Crystal, Case, Theory, Remark, "Common logarithm of the rate constant of the forward reaction in s⁻¹ per site, at 200 °C and unit coverages", "Common logarithm of the rate constant of the forward reaction in s⁻¹ per site, at 300 °C and unit coverages", "Common logarithm of the rate constant of the forward reaction in s⁻¹ per site, at 400 °C and unit coverages"
reaction Si₃H₈(a) + F(a) → SiH₃SiH₂SiH₂(a) + HF(a) on Si-terminated (111) C54-TiSi₂ precovered to 13.2 F per nm², periodic surface cell of 1.36 square nanometres, harmonic transition-state theory on rev-vdW-DF2, "this method missed its lab check on clean surfaces' barriers; the surface itself rearranges; the layer rearranges into a lower form than its reference; it may split as it lands; the layer has a lower arrangement that the search missed; the barrier may be too high, as the path starts above the reactants' lowest state; the search may have missed a lower arrangement of the layer; may include a further rebuilding of the surface; the layer is metastable; may be too fast, as any rise to the separated fragments isn't counted", -14.4, -9.8, -6.6